{"compound": "TiTa2Mn3", "space_group": "P4/mmm", "method": "PET-OMat-S (machine-learned potential)", "bulk modulus K [GPa]": 205}
{"compound": "Sn3Ge2Si3", "space_group": "P3m1", "method": "PET-OMat-S (machine-learned potential)", "bulk modulus K [GPa]": 51}
{"compound": "rhombohedral Cd2Zn3S3Se2", "space_group": "R3m", "method": "DFT (PBEsol)", "bulk modulus K [GPa]": 63}
{"compound": "LaAu2ZnSi", "space_group": "I-4m2", "method": "PET-OMat-S (machine-learned potential)", "bulk modulus K [GPa]": 96}
{"compound": "monoclinic CoAs2", "method": "PET-OMAD-S (machine-learned potential)", "bulk modulus K [GPa]": 135}
{"compound": "hexagonal CaPtSi2", "space_group": "P6_3/mmc", "method": "MACE-MPA-0 (machine-learned potential)", "bulk modulus K [GPa]": 73}
{"compound": "NiCo2Ga3", "space_group": "P4/mmm", "method": "DFT (PBEsol)", "bulk modulus K [GPa]": 192}
{"compound": "cubic NbAlCo4", "space_group": "F-43m", "method": "r2SCAN meta-GGA", "remark": "doubtful", "bulk modulus K [GPa]": 189}
{"compound": "NbV2", "space_group": "Fd-3m", "method": "SevenNet-0 (machine-learned potential)", "bulk modulus K [GPa]": 194}
{"compound": "monoclinic SrP4", "space_group": "P2_1/c", "method": "PET-MAD-S 1.6 (machine-learned potential)", "bulk modulus K [GPa]": 45}
{"compound": "orthorhombic Sr2SnBi2", "space_group": "Cmc2_1", "method": "PET-OMat-S (machine-learned potential)", "bulk modulus K [GPa]": 27}
{"compound": "CdHg3Zn2Te6", "space_group": "P3m1", "method": "PET-MAD-S 1.6 (machine-learned potential)", "bulk modulus K [GPa]": 41}
{"compound": "orthorhombic PdSnSb2", "space_group": "Cmmm", "method": "DFT (PBEsol)", "bulk modulus K [GPa]": 73}
{"compound": "rhombohedral V3W2", "space_group": "R-3m", "method": "DFT (PBEsol)", "bulk modulus K [GPa]": 245}
{"compound": "orthorhombic Mn5Ru", "space_group": "Cmmm", "method": "r2SCAN meta-GGA", "remark": "doubtful: it relaxed to a cell whose proportions differ from the given one's by over 8%", "bulk modulus K [GPa]": 105}
{"compound": "monoclinic K2CaIBr3", "space_group": "Cm", "method": "SevenNet-l3i5+D3(BJ) (machine-learned potential)", "bulk modulus K [GPa]": 18}